At the HSE06 level, HfPbS3 [R3c] ((0001) biaxial strain, ε = -0.8%) shows a theoretical smallest direct gap of 2.044 eV, a hole effective mass mh* harmonically averaged over directions of 0.632 m_0, an elastic strain energy of 1.451 meV atom⁻¹ and a mean in-plane normal stress in the tension-positive convention of -1.165 GPa.

According to r2SCAN+D3(BJ), SeS2 [P63/mmc] has a ρ of 3.770 g/cc, an average nearest-neighbour interatomic distance of 2.562 angstrom, a lattice constant a of 3.413 angstrom, a unit cell dimension c of 12.50 angstrom and a minimum pair distance r_min around Se sites of 2.562 angstrom.

At the PET-MAD-S 1.6 (machine-learned potential) level, In2N5Sc3 [Immm] shows a softest optical mode frequency at q = 0 (negative if unstable) of 114.3 1/cm.

At the r²SCAN level, Ga3Hf5 [P63/mcm] ((0001) biaxial strain, ε = -0.8%) shows a N(E) within ~0.4 eV of EF of 0.620 states/eV per atom, an elastic strain energy of 2.522 meV atom⁻¹ and a mean in-plane normal stress in the tension-positive convention of -2.554 GPa.

At the revTPSS level, Al2NbO8Ta [Cm] shows a theoretical smallest direct gap of 4.040 eV.

At the HLE17 level, F3H6O3V [R3m] shows a net spin moment of 0.15 μ_B/atom.

According to PBEsol, O4VW [Pmc21] has a net spin moment of 0.31 μ_B/atom.

At the HSE06 level, CrHf3N8Sc3 [R-3m] shows a net spin moment of 0.20 μ_B/atom.

At the PBEsol level, BeO2 [Pa-3] (remark: doubtful) shows a hole effective mass mh* harmonically averaged over directions of 1.047 m_0.

At the PBEsol level, Mg5O6V [C2/m] shows a net spin moment of 0.25 μ_B/atom.

According to HSE06+D3, Cl7InSe [P1] has a theoretical band-gap energy of 4.26 eV.

At the LDA level, 3R-NbS2 [R3m] (+3% [11-20] uniaxial strain, lateral dimensions fixed) shows a mean Fermi velocity ⟨vF⟩ of 2.440 10⁵ m/s, an elastic strain energy of 9.565 meV atom⁻¹ and a stress along the uniaxial loading direction (positive for tension) of 5.341 GPa.

At the rVV10 level, C31H19N3 [Cc] (at 3 GPa) shows an effective mass of electrons of 4.15 m_0.

According to r²SCAN, HfSe4Sn [P-42c] has a ΔEf of -0.75 eV per atom.

At the r²SCAN level, AuMg4PtRh2 [R-3m] shows a lattice constant a of 4.421 angstrom, a unit cell dimension c of 21.66 angstrom, a ρ of 9.447 g/cc, an average nearest-neighbour interatomic distance of 2.680 angstrom, a distance from rhodium to the closest atom in its first coordination shell of 2.683 angstrom and a maximum distance from Rh to its first-shell neighbors of 2.732 angstrom.

According to mBEEF, Al2NbPtTa4 [Pm] has a ΔEf of -0.38 eV per atom.

At the r2SCAN+rVV10 level, MnNiZn6 [I4/mmm] (at 6 GPa) shows a N(E) within ~0.4 eV of EF of 0.322 states/eV per atom and a largest local spin magnetic moment μ_spin of 3.239 μB.

According to PBEsol+SOC, HfCo6Sn [P4/mmm] has a N(E) within ~0.2 eV of EF of 1.440 states/eV per atom, a largest local spin magnetic moment μ_spin of 1.169 μB and a max. abs. orbital moment on a single atom of 0.087 μB.

According to LDA, AsBa4Br2Sb [I-4m2] has a volume per atom of 37.2 A^3/atom.

According to r²SCAN, Ge3Se4Sn [Pmmm] has a ρ of 5.774 g/cc, an average nearest-neighbour interatomic distance of 2.826 angstrom, a lattice constant a of 4.044 angstrom, a length of lattice vector b of 5.729 angstrom, a unit cell dimension c of 8.100 angstrom and an average nearest-neighbor distance at the 6-coordinate Se site of 2.863 angstrom.

At the HSE06 level, AgCdY2 [P4/mmm] ((001) biaxial strain, ε = +2.4%) shows a theoretical band-gap energy of 0.00 eV.

At the PBEsol level, Se3Sn [P4/nmm] (remark: doubtful: it relaxed to a cell whose proportions differ from the given one's by over 8%) shows a bulk modulus K of 48 GPa.

At the DD-RSH-CAM level, C10H2F4O2S [P-1] (at 1 GPa) shows a theoretical smallest direct gap of 6.194 eV.

At the WC level, CoPtSi4 [R-3m] shows a N(E) within ~0.4 eV of EF of 0.227 states/eV per atom.